formula  system  theory  remark  (+1/−1) thermodynamic transition level below the conduction band edge [eV]  (+1/-1) charge transition level below the conduction band minimum, after any downhill hop in each charge state [eV]
an O vacancy holding one H in amorphous InGaZnO4 of low density (4.75 g/cm³)  mean over 3 sites with 3 In around the site  HSE06  a learned potential made the glass; not checked against measurements; the RPA puts such levels lower in energy; some of its traps are shallow in r2SCAN, and may ionise in a larger cell  -0.42  -0.65